Computed values

When a Sn-on-As substitution in AsP₃ in Cm (1 in 12) is calculated with r2SCAN+rVV10+SOC, the energy of substitution is 0.3 eV. We ran LDA on a Hg-on-Sc substitution (site 1 of 4) in HfO₁₀Sc₄Ti in Cm (1 in 12) (remark: doubtful: it includes the strain energy of another functional's geometry) and found that its energy of substitution is 10.6 eV.